Computed values

Compound & Symmetry & Method & Long-wave birefringence by independent particles & Long-wave refractive index by independent particles & experimental value \\
\hline
scheelite-type CaZnF4 & - & r2SCAN with independent particles and HSE06's gap, at long wavelengths & 0.006 & 1.47 & refractive index = 1.455 (at 589 nm, least principal value) \\
C3N4 & P-6m2 & r2SCAN+rVV10 with independent particles and HSE06's gap, at long wavelengths & 0.690 & 2.03 & - \\
CaTiN2 & P4/nmm & r2SCAN+rVV10 with independent particles and HSE06's gap, at long wavelengths & 0.076 & 2.61 & - \\
Sb8O11 & Imm2 & r2SCAN with independent particles and HSE06's gap, at long wavelengths & 0.171 & 2.17 & - \\
KCdP & P4/nmm & r2SCAN+rVV10 with independent particles and HSE06's gap, at long wavelengths & 0.166 & 2.80 & - \\
Mo2Sb3O9(BO3) & P1 & r2SCAN with independent particles and HSE06's gap, at long wavelengths & 0.124 & 2.14 & - \\
SbTeCl & P3m1 & r2SCAN+rVV10 with independent particles and r2SCAN+rVV10's gap, at long wavelengths & 0.406 & 3.32 & - \\
InSiP2N5 & P212121 & r2SCAN with independent particles and HSE06's gap, at long wavelengths & 0.079 & 2.31 & - \\
Hg3Sb2O2F8 & P-1 & r2SCAN+rVV10 with independent particles and HSE06's gap, at long wavelengths & 1.028 & 2.18 & - \\
AlSnO(BO3) & Pnma & r2SCAN with independent particles and HSE06's gap, at long wavelengths & 0.160 & 1.99 & - \\
B2S3 & R-3c & r2SCAN with independent particles and HSE06's gap, at long wavelengths & 0.759 & 2.32 & - \\
LiMoAsO6 & R3 & r2SCAN with independent particles and HSE06's gap, at long wavelengths & 0.008 & 2.42 & - \\
BaSrSbO4 & P1 & r2SCAN+rVV10 with independent particles and HSE06's gap, at long wavelengths & 0.095 & 2.08 & - \\
NaCaTaSe2S2 & Pnma & r2SCAN+rVV10 with independent particles and HSE06's gap, at long wavelengths & 0.027 & 2.24 & - \\
SrP & P-62m & r2SCAN+rVV10 with independent particles and r2SCAN+rVV10's gap, at long wavelengths & 0.528 & 2.72 & - \\
MgZrBr4Cl2 & C2 & r2SCAN+rVV10 with independent particles and G0W0's gap, at long wavelengths & 0.053 & 1.84 & - \\